First-principles data

An O atom (bonded to 3 Ga; 3.35 Å from the defect) at interstitial H (charge -1; as H on metal; nearest metals Zn at 1.6 Å, Ga at 1.8 Å, Ga at 2.6 Å, Ga at 3.2 Å and In at 3.2 Å) in amorphous multicomponent oxide with In, Ga and Zn cations in a mole ratio of 1:2:1 was studied in LAK on r2SCAN geometries (remark: such values missed their lab check; a learned potential made the glass; usually not the lowest form at this charge; includes a lasting rearrangement of the glass), where its C_Q(¹⁷O) equals 4.27 MHz.
Within transition-state theory on r2SCAN+rVV10, the reaction O-GaEt2* + N2O → O-GaEt(OEt)* + N2 (oxidant's insertion; following O-H* + GaEt3 → O-GaEt2* + C2H6; the grafted Ga is bonded to one O and one OH of the surface) on (101) surface of α-cristobalite SiO2 with 4.9 Q³ silanols per nm² (1.63 nm² supercell) (remark: not checked against measurements) is found to have a log10 of the reaction rate per free site (s⁻¹) from the gas phase at 1 Torr and 100 °C of -17.8, a log10 of the reaction rate per free site (s⁻¹) from the gas phase at 1 Torr and 200 °C of -13.3, a log10 of the reaction rate per free site (s⁻¹) from the gas phase at 1 Torr and 300 °C of -10.3, a log10 of the reaction rate per free site (s⁻¹) from the gas phase at 1 Torr and 400 °C of -8.2, a log10(k_f/s⁻¹) at 100 °C starting from the adsorbed pre-reaction complex of -11.2 and a log10(k_f/s⁻¹) at 200 °C starting from the adsorbed pre-reaction complex of -6.2.
Within r2SCAN+rVV10//rev-vdW-DF2, the reaction Ir(MeCp)(cod)* + O* → Ir(cyclo[CCH2CH2CHCHCH2CH2CH])(MeCp)* + OH* on Ir(111) precovered with 7.4 O per nm² (1.61 nm² cell, cod: 1,5-cyclooctadiene) (remark: the same calculation in rev-vdW-DF2 missed its lab check on clean surfaces' barriers; it binds differently on the clean surface; the clean surface's cell may differ in width) is found to have a ΔE_a,app (covered − clean), with gas-phase reference states of 1.06 eV.
N on O's site next to Zr on Ga's site in β-Ga2O3 [C2/m] (charge 0, on the O site with 4 Ga at 1.87 to 2.07 Å and the Ga site with 6 O at 1.94 to 2.07 Å, atom: N with 3 Ga at 1.86 to 2.00 Å and 1 Zr at 2.11 Å, part of the defect) was studied in HSE06 ΔSCF on r2SCAN geometries (remark: such values missed their lab check), where its N 1s binding energy minus that of nitrogen substituting for oxygen in charge state -1 equals 0.41 eV.